Simulation summary

When the (11-20) surface of ScNbN2 [P63/mmc] (7.6 Å film) is calculated with r²SCAN, the workfunction is 3.26 eV.
We ran r²SCAN on a (110)-oriented TiVMoCo surface [P4mm] (4.3 Å slab) and found that its workfunction is 4.35 eV.
We ran r²SCAN on a (001)-oriented Ca2W2N5 surface [C2/m] (11.4 Å slab) and found that its workfunction is 2.69 eV.
We ran r2SCAN+SOC on a (100)-oriented Pd5In2Ge surface [Pbam] (5.6 Å slab) and found that its workfunction is 4.54 eV.
We ran PBEsol on a (110)-oriented ScAg8 surface [I4/mmm] (12.2 Å slab) and found that its workfunction is 4.25 eV.
We ran HSE06 on the (001) surface of RuPd2NiGe2 [P42/nmc] (12.7 Å film) and found that its workfunction is 4.65 eV.
When a (10-11)-oriented Fe4Co3 surface [R-3m] (10.1 Å slab) is calculated with HSE06, the workfunction is 3.87 eV.
When the (100) surface of SrPdIn4 [P21/m] (4.4 Å film) is calculated with HSE06, the workfunction is 3.64 eV.